Task: estimate the PBE0-D3(BJ)//ωB97X-D3(BJ) result for an intermediate of the gas-phase silylation Mo(CH2CHCH2)Cp(CO)2 + Si2H6 → Mo(SiH3)Cp(CO)2 + SiH3CH2CHCH2 (singlet, whose only reacting bonds are the old Mo-C and the new Mo-Si, off the path) (remark: not checked against measurements).
Answer: ΔH(298 K) relative to separated reactants 68.3 kJ mol⁻¹

Task: estimate the DD-r2SCAN result for a Co_Al center in cubic AlAs (total spin moment of 2 μB in the 0 charge state and 3 μB in the -1 charge state).
Answer: acceptor ionization energy (0/-) 0.36 eV and (0/-) CTL below the CBM 1.99 eV

Task: estimate the r2SCAN result for an O atom (bonded to 2 In, 1 Ga and 1 Zn; 3.12 Å from the defect) at interstitial H (charge -1; as a hydroxyl; nearest metals Zn at 2.4 Å, Zn at 2.5 Å, In at 2.5 Å, Zn at 2.5 Å and In at 2.9 Å) in a-In–Ga–Zn–O with cation ratio In:Ga:Zn = 5:1:6 (remark: not checked against measurements; a learned potential made the glass; metals trap two of the electrons, and in HSE06 such forms are almost never as stable as charge +1; includes a lasting rearrangement of the glass; without the cell's charged background, about 0.2 eV higher per unit of positive charge; with the core hole its sign may differ).
Answer: initial-state ΔBE(O 1s) vs. the O mean in the defect-free film 0.06 eV and initial-state chemical shift of the O 1s XPS binding energy from the same atom's defect-free value -0.14 eV

Task: estimate the transition-state theory on RPBE with r2SCAN+rVV10's prefactor result for a single Ir adatom on bare CoSi2(111), ending in a Si-Co-Si trilayer (remark: the same calculation in r2SCAN+rVV10 missed its lab check on barriers).
Answer: single-path hopping rate in the most favorable direction at 25 °C 2.7e-23 s⁻¹, single-path hopping rate in the most favorable direction at 100 °C 3.4e-16 s⁻¹, single-path hopping rate in the most favorable direction at 250 °C 4.1e-08 s⁻¹ and single-path hopping rate in the most favorable direction at 400 °C 0.0012 s⁻¹

Task: estimate the r2SCAN+rVV10 result for the reaction SiHCl2* → SiHCl* + Cl* (decomposition of an adsorbed fragment; the group's Cl moves to a surface Ge atom that is three or more bonds from its site, and its Si atom bonds to a surface Ge atom that is two bonds from its site) at the two atoms of one dimer (Ge-SiHCl2 and Ge-H) on otherwise unpassivated Si(001)-(2×1) with Ge in the topmost layer (surface supercell of 2.36 nm²) (remark: a state with two lone dangling bonds may have a lower, spin-polarized form).
Answer: length of the newly formed Cl-Ge bond in the product 2.19 angstrom and length of the newly formed Si-Ge bond in the product 2.43 angstrom

Q: What does ωB97M-V/SMD//B3LYP-D4 give for the Si–N bond-breaking reaction between H3PO4 and Si(NHSiH3)2(NH2)-NH2 (silicon nitride in the cluster approximation) under aqueous conditions (microsolvated by 3 extra waters, 1 mol/L etchant, associative route) (remark: this method missed its lab check; the change with temperature is unreliable; ωB97M-V's Si-N barriers are far below those from measured etch rates)?
A: The free energy of activation ΔG_act (80 °C, max. rise from reactants or any prior minimum) is 29.4 kJ mol⁻¹, the decadic logarithm of the Eyring–Polanyi rate per bond in s⁻¹ at 80 °C with etchant at 1 mol dm⁻³ is 8.5, the free energy of activation ΔG_act (160 °C, max. rise from reactants or any prior minimum) is 47.3 kJ mol⁻¹ and the decadic logarithm of the Eyring–Polanyi rate per bond in s⁻¹ at 160 °C with etchant at 1 mol dm⁻³ is 7.3.

Q: What does B2GP-PLYP-D3(BJ)//ωB97X-D3(BJ) give for the dipolar dissociation (DD) channel e + Si(CF3)F → F⁻ + [Si(CF3)]⁺ + e (gas phase, rearranged cation) (remark: not checked against measurements)?
A: The reaction threshold energy from thermochemistry at 0 K is 9.39 eV.

Q: What does transition-state theory on optB88-vdW//r2SCAN+rVV10 give for the reaction Mo(cht)(CO)3 → Mo(cht)(CO)2* + CO* (Mo(cht)(CO)3 = tricarbonyl(cycloheptatriene)molybdenum) at a full inhibitor layer of (dimethylamino)trimethylsilane (bound by SiMe3(NMe2) → SiC5H14N* + ½ H2; 2.0 per nm²), less one molecule per cell, on clean Mo(110) surface (supercell area 1.54 nm², p_gas = 10 Pa) (remark: not checked against measurements; from a constrained structure, not a true saddle; the product can fall back, so it assumes a further step that takes 1 s; with estimated vibrations)?
A: The log10 of the net turnover frequency in s⁻¹ at 150 °C, neglecting competing reactions is 2.1, the log10 of the net turnover frequency in s⁻¹ at 250 °C, neglecting competing reactions is 1.8 and the log10 of the net turnover frequency in s⁻¹ at 350 °C, neglecting competing reactions is 1.6.

Q: What does ωB97M-V/SMD//B3LYP-D4 give for the aqueous cleavage of the Si-F bond of Si(OH)3-F by water (helped by NH4⁺) (microsolvated by 3 extra waters, 1 mol/L etchant, associative route) (remark: this method missed its lab check)?
A: The complexation free energy at 25 °C (reactant complex minus separated reactants) is 14.1 kJ mol⁻¹, the free energy of the Si–O bond-forming transition state TS1 relative to the isolated reactants at 25 °C is 41.0 kJ mol⁻¹, the G_rel of the 1st intermediate (adduct, T = 25 °C, referenced to separated reactants) is 37.2 kJ mol⁻¹, the ΔG of the second intermediate vs. separated reactants (adduct, 25 °C) is 49.3 kJ mol⁻¹, the G_rel of TS3 (breaking Si···F bond, 2 H transfers, zero at separated reactants, 25 °C) is 75.3 kJ mol⁻¹ and the free energy of the product complex with respect to the isolated reactants at 25 °C is 38.0 kJ mol⁻¹.

Q: What does RPBE ΔSCF on r2SCAN+rVV10 geometries give for a Ti atom (bonded to 12 C) of gaseous bis(cyclopentadienyl)dimethyltitanium (TiCp2Me2) (isolated, in vacuum) (remark: less sure for a transition metal in a compound)?
A: The XPS chemical shift of Ti 2p3/2 vs. Ti bonded to 4 Cl in TiCl4(g) is -3.65 eV.

Task: estimate the HSE06 result for Si_i–Sb_Si in Si-I (charge 0, spin 1/2, about Cs symmetry, nucleus: Si with 4 Si at 2.33 to 2.36 Å, 5.25 Å from the atom with the most spin, mean of 2 alike) (remark: the isotropic part lacks core polarization).
Answer: ²⁹Si isotropic hf coupling (Axx + Ayy + Azz)/3 -20.3 MHz and axial spin-dipolar term b of the ²⁹Si A-tensor (A∥ = a_iso + 2b) -1.56 MHz

Task: estimate the RPBE + transition-state theory with r2SCAN vibrations result for cubic Ni3Si [Pm-3m, cubic] (off-stoichiometric, +0.2 at.% Si) (remark: the same calculation in r2SCAN missed its lab check on diffusion in compounds; uses lower magnetic states in which it wasn't relaxed).
Answer: diffusion activation energy Q of Ni for net transport, not tracer diffusion, at 300 °C 2.02 eV, log₁₀ of the Ni diffusivity for net mass transport (not the tracer diffusivity) in cm²/s at 100 °C -28.7, log₁₀ of the Ni diffusivity for net mass transport (not the tracer diffusivity) in cm²/s at 300 °C -19.2 and log₁₀ of the Ni diffusivity for net mass transport (not the tracer diffusivity) in cm²/s at 400 °C -16.6

Q: What does harmonic transition-state theory on optB88-vdW//rev-vdW-DF2 give for the reaction AlCpCl* → AlCl* + (Cp)* on Al-terminated RuAl(100) (remark: the same calculation in rev-vdW-DF2 missed its lab check on barriers; no saddle, and the path may rise further)?
A: The base-10 logarithm of the forward reaction rate constant in s⁻¹ at 200 °C is 9.4, the base-10 logarithm of the forward reaction rate constant in s⁻¹ at 300 °C is 9.8, the base-10 logarithm of the forward reaction rate constant in s⁻¹ at 400 °C is 10.1 and the log10 of the reverse rate coefficient in s⁻¹ per surface site at 300 °C, for unit coverages of the reacting species is 9.3.

Q: What does r2SCAN give for a Zn atom (bonded to 4 O; 2.80 Å from the defect) at interstitial H (charge -1; as H on metal; nearest metals In at 1.9 Å, In at 1.9 Å, Zn at 2.8 Å, Zn at 2.9 Å and In at 3.1 Å) in indium zinc oxide (amorphous, 5 In per 1 Zn) (remark: such values missed their lab check; a learned potential made the glass; usually not the lowest form at this charge; includes a lasting rearrangement of the glass)?
A: The QCC C_Q for Zn-67 is 18.0 MHz and the electric field gradient asymmetry parameter is 0.27.

Q: What does PBEsol ΔSCF on r2SCAN+rVV10 geometries give for a surface Zn atom (bonded to 4 O; 1.6 Å below the adsorbate-free surface's top heavy atom) beside reacted Ta(NMe2)5 (split into C8H24N4Ta (on Ga and O) and C2H6N (on Ga)) on clean a-InGaZnO4 slab (coverage = 0.86/nm2) (remark: its lab check passed, but had no case like this; one small patch, and a learned potential made the glass; its calibration, in a metal, may not carry over; other products may be lower)?
A: The Zn 2p3/2 core-electron binding energy (CEBE) from the adsorbate-free substrate's vacuum level on a scale anchored to one measured line is 1026.90 eV.

Task: estimate the transition-state theory on optB88-vdW//r2SCAN+rVV10 result for Mo(CO)6 adsorbed on a full inhibitor layer of butanoic acid (bound by nPrCOOH + NH2* → C4H7O2* + NH3; 4.3 per nm²) on a-Si3N4 surface bearing 4.3 NH2 groups and 4.3 NH groups per nm² (supercell area of 1.16 nm²) (remark: not checked against measurements; one patch of a glass that a learned potential made; the slab has a lower form; with estimated vibrations).
Answer: Arrhenius activation energy of molecular desorption at 250 °C 0.55 eV, log10(k_des/s⁻¹) for molecular desorption at 150 °C 9.8, log10(k_des/s⁻¹) for molecular desorption at 250 °C 11.1 and log10(k_des/s⁻¹) for molecular desorption at 350 °C 11.9

Q: What does RPBE on rescaled r2SCAN geometries give for a free-standing (110) slab, 0.62 nm thick, of cubic CoSi [P213, cubic] (12 atomic layers thick, Si termination on both surfaces, each cut 0.58 Å above the underlying Co/Si plane) (remark: functionals differ widely on its moments)?
A: The electronic density of states at the Fermi energy, N(EF) is 0.804 states/(eV atom).

Task: estimate the r2SCAN result for an O atom (bonded to 2 In and 2 Zn; 3.20 Å from the defect) at an O vacancy holding one H (charge -1; as H on metal; the missing O was bonded to 1 In and 2 Zn; nearest metals Zn at 1.9 Å, Zn at 2.2 Å, In at 2.4 Å, In at 2.8 Å and Zn at 3.1 Å) in a-In–Ga–Zn–O with cation ratio In:Ga:Zn = 2:1:3 (remark: such values missed their lab check; a learned potential made the glass; it may ionize in a larger cell; metals trap two of the electrons, and in HSE06 such forms are almost never as stable as charge +1).
Answer: ¹⁷O NMR quadrupolar coupling parameter C_Q 3.73 MHz and electric field gradient asymmetry parameter 0.86

Q: What does ωB97X-D3(BJ) give for gaseous SiCl2(OtBu)⁻ (singlet, anion of: (tert-butoxo)dichlorosilicon)?
A: The Hirshfeld charge on Si is 0.02 e, the net charge on each Cl atom from Hirshfeld population analysis is -0.32 e and the Hirshfeld charge of the tert-butoxy group is -0.35 e.

Q: What does rev-vdW-DF2 give for the reaction NbBr5(g) + 7 SiH4(g) → NbSi2(s) + 5 SiH3Br(g) + 13/2 H2(g) (remark: this method missed its lab check, putting depositions too far uphill)?
A: The E_elec(products) − E_elec(reactants) is -2.05 eV, the Gibbs free energy of reaction at 200 °C and 1 bar partial pressure of each gas is -4.12 eV, the Gibbs free energy of reaction at 300 °C and 1 bar partial pressure of each gas is -4.51 eV and the Gibbs free energy of reaction at 400 °C and 1 bar partial pressure of each gas is -4.92 eV.

Q: What does LAK on r2SCAN geometries give for an O atom (bonded to 1 In and 3 Ga; 3.56 Å from the defect) at interstitial H (charge +1; as a hydroxyl; nearest metals Ga at 2.4 Å, In at 2.7 Å, Ga at 3.0 Å, Ga at 3.0 Å and In at 3.1 Å) in indium gallium oxide (amorphous, 1 In per 1 Ga) (remark: such values missed their lab check; a learned potential made the glass)?
A: The ¹⁷O NMR quadrupolar coupling parameter C_Q is -2.86 MHz.

Q: What does B2GP-PLYP-D3(BJ)//ωB97X-D3(BJ) give for the reaction SnH(CF3)(g) → Sn(CF3)(g) + H(g) (remark: not checked against measurements)?
A: The bond dissociation energy at 0 K is 2.50 eV.

Q: What does PBEsol ΔSCF on r2SCAN+rVV10 geometries give for an N atom (bonded to 2 C and Hf, and to Hf of the surface; one of 2 alike) of intact adsorbed Hf(NMe2)4 on hydroxylated monoclinic HfO2(-111) surface (2.3 terminal OH/nm², 2.3 bridging OH/nm²) (coverage = 0.76/nm2) (remark: its lab check passed, but had no case like this; at best metastable, as a reacted form is lower)?
A: The N 1s core-electron binding energy (CEBE) from the adsorbate-free substrate's vacuum level on a scale anchored to one measured line is 402.93 eV.

Q: What does LAK on r2SCAN geometries give for a Zn atom (bonded to 3 O and 1 H; to 4 O without the defect; 1.76 Å from the defect) at an O vacancy holding one H (charge -1; as H on metal; the missing O was bonded to 4 Zn; nearest metals Zn at 1.8 Å, Zn at 1.9 Å, Zn at 2.4 Å, Zn at 2.6 Å and Zn at 3.2 Å) in indium zinc oxide (amorphous, 1 In per 5 Zn) (remark: such values missed their lab check; a learned potential made the glass; it may ionize in a larger cell; metals trap two of the electrons, and in HSE06 such forms are almost never as stable as charge +1)?
A: The QCC C_Q for Zn-67 is -14.1 MHz.